{"compound": "Co", "space_group": "P63/mmc, hexagonal", "system": "unsupported (0001) film with a thickness of 0.79 nm, made, 4 atomic layers, with 9.6 F atoms/nm² adsorbed in an ordered layer on the top face, 300 K, current along [11-20], by projection on atomic spheres", "method": "DFT (PBEsol)", "remark": "a lower magnetic state may have been missed", "fraction of the ballistic conductance carried by the adsorbed F atoms [%]": 1.3, "ballistic conductance projected onto layer 1 from the top, normalized to the total [%]": 22.2, "ballistic conductance projected onto layer 2 from the top, normalized to the total [%]": 25.7, "ballistic conductance projected onto layer 3 from the top, normalized to the total [%]": 23.9, "ballistic conductance projected onto layer 4 from the top, normalized to the total [%]": 26.9}
{"compound": "the reaction CH3OH* + Cl* → CH3O* + HCl* on Mo(321) precovered with 7.2 Cl per nm²", "system": "1.11 nm² cell", "method": "RPBE//rev-vdW-DF2", "remark": "the barrier may be too high, as the path starts above the reactants' lowest state", "transition-state energy relative to the separately adsorbed reactants [eV]": 1.18, "activation barrier for the back reaction starting from separately adsorbed products [eV]": 0.55}
{"compound": "the reaction AlH3(N(CH3)3)* → AlH2(N(CH3)3)* + H* on Al-terminated Al3Ta(110) precovered with 5.7 I per nm²", "system": "1.4 nm² cell", "method": "harmonic transition-state theory on r2SCAN+rVV10//rev-vdW-DF2", "remark": "the same calculation in rev-vdW-DF2 missed its lab check on clean surfaces' barriers; the layer rearranges into a higher form than its reference, and a lower one may exist; any barrier to entering the layer is left out; may be too fast, as any rise to the separated fragments isn't counted", "common logarithm of the reaction probability per surface collision from the gas phase at 300 °C, layer blocking not included": 0.0}
{"compound": "gas-phase reaction SiF4 + (CH3)3CNH2 → SiF3NHC(CH3)3 + HF", "method": "ωB97X-D3(BJ)", "activation entropy ΔS‡ at 298 K and 1 bar for the singlet pathway from isolated reactants [J/(mol K)]": -164.0, "zero-point vibrational energy contribution to the enthalpy of activation from separated reactants along the singlet path [kJ/mol]": -4.4}
{"compound": "wurtzite AlN", "space_group": "P63mc, hexagonal", "system": "Pd on the Al site, net spin 3 μB at charge 0 and 2 μB at charge -1", "method": "r2SCAN meta-GGA", "mass-weighted displacement ΔQ between charge states 0 and -1 [amu^½ Å]": 1.08, "largest single-atom relaxation between charge states 0 and -1 [angstrom]": 0.12}
{"compound": "amorphous SrTiO3", "system": "reaction Sr-O + NH3 → Sr-NH2 + H-O of one molecule with one Sr-O bond, at one 2.79 Å bond picked as typical, with the attacked Sr bonded to 8 O, and the leaving O to 3 Ti and 2 Sr at angles of 75°, 83°, 88° and 161° to the bond, at the transition state", "method": "r2SCAN+rVV10", "remark": "a learned potential made the glass; other bonds change too; the attacked bond doesn't fully break", "Bader charge on the attacked Sr atom [e]": 1.61, "net atomic charge of the leaving O from Bader analysis [e]": -1.35, "Bader effective charge of the N atom originating from the molecule [e]": -1.59, "net atomic charge of the transferred H from Bader analysis [e]": 0.56}
{"compound": "adsorbate-free Pt(111) surface", "system": "ordered monolayer of the carboxylic acid C13H10O2 (R-COOH → RCOO* + ½ H2, R = biphenyl-4-yl), 5 molecules per nm², 2 per cell", "method": "BEEF-vdW on rev-vdW-DF2 geometries", "remark": "this kind of calculation missed its lab check; such changes were mostly too negative", "Φ_coated − Φ_uncoated [eV]": -2.26}
{"compound": "gas-phase reaction SiHI2NH2 + NH3 → SiI2(NH2)2 + H2", "method": "CCSD(T)//ωB97X-D3(BJ)", "remark": "the same calculation in ωB97M-V missed its lab check on activation energies; its basis overbinds saddles with such heavy atoms, so the barrier is probably too low", "enthalpic barrier at 298 K from infinitely separated reactants along the singlet reaction path [kJ/mol]": 130.5}